{"formula": "monoclinic NbWMo2C2", "sg": "P21", "case": "(001) face, film thickness 6.1 Å", "xc": "r2SCAN+D3(BJ)", "remark": "doubtful: it includes the strain energy of another functional's geometry", "surface energy [J/m²]": 3.72}
{"formula": "monoclinic Cu2HfSSe2", "sg": "C2/m", "case": "(001) face, film thickness 13.3 Å", "xc": "hybrid DFT (HSE06)", "surface energy [J/m²]": 0.31}
{"formula": "trirutile ZnTa2O6", "case": "(001) face, film thickness 13.7 Å", "xc": "DFT (PBEsol)", "surface energy [J/m²]": 2.06}
{"formula": "tetragonal LaCoGeN", "sg": "P4/nmm", "case": "(100) face, film thickness 3.8 Å", "xc": "r2SCAN+rVV10", "surface energy [J/m²]": 1.47}
{"formula": "cubic WMo", "sg": "Fd-3m", "case": "(111) face, film thickness 14.5 Å", "xc": "DFT-LDA", "remark": "doubtful: it includes the strain energy of another functional's geometry", "surface energy [J/m²]": 3.98}
{"formula": "orthorhombic Pd2NiTe2", "sg": "Ibam", "case": "(110) face, film thickness 10.9 Å", "xc": "BEEF-vdW", "remark": "doubtful: it includes the strain energy of another functional's geometry", "surface energy [J/m²]": 0.75}
{"formula": "L10 FeNi", "sg": "P4/mmm", "case": "(110) surface, 3.5 Å film", "xc": "EAM (force field)", "surface energy [J/m²]": 1.72}
{"formula": "cubic WCr3", "sg": "Fm-3m", "case": "(110) face, film thickness 4.1 Å", "xc": "DFT (r2SCAN)", "surface energy [J/m²]": 3.29}
{"formula": "triclinic CuZn2P2O8", "sg": "P-1", "case": "(001) face, film thickness 12.3 Å", "xc": "hybrid DFT (HSE06)", "surface energy [J/m²]": 0.28}
{"formula": "rhombohedral CoRhF6", "sg": "R-3", "case": "(11-20) face, film thickness 7.4 Å", "xc": "CHGNet 0.3.0 (machine-learned potential)", "surface energy [J/m²]": 0.52}
{"formula": "hexagonal Co3Al", "sg": "P-6m2", "case": "(11-20) face, film thickness 3.8 Å", "xc": "PBEsol+SOC", "surface energy [J/m²]": 2.45}
{"formula": "AlSb", "sg": "Cm", "case": "(010) surface, 9.6 Å film", "xc": "TM", "remark": "doubtful: it includes the strain energy of another functional's geometry", "surface energy [J/m²]": 0.50}
{"formula": "Sc3AuAl2", "sg": "P4/mmm", "case": "(110) surface, 12.0 Å film", "xc": "DFT (PBEsol)", "surface energy [J/m²]": 1.42}
{"formula": "tetragonal SrTe2", "sg": "I4/mcm", "case": "(100) face, film thickness 6.9 Å", "xc": "PET-MAD-S 1.6 (machine-learned potential)", "surface energy [J/m²]": 0.44}
{"formula": "monoclinic Sr4Cu2Al3", "sg": "C2/m", "case": "(010) face, film thickness 4.0 Å", "xc": "DFT (PBEsol)", "surface energy [J/m²]": 0.76}
{"formula": "rhombohedral KN3", "sg": "R-3m", "case": "(11-20) face, film thickness 10.3 Å", "xc": "DFT (r2SCAN)", "surface energy [J/m²]": 0.19}